Computed values

- HCOO* on Ir(211) with C5H5 preadsorbed at 1.6 nm⁻², surface cell area 1.82 nm²: rev-vdW-DF2 minimum bond length from adsorbed-species oxygen to surface iridium 2.08 Å, internal O-C bond length of the adsorbate 1.27 Å, internal C-H bond length of the adsorbate 1.10 Å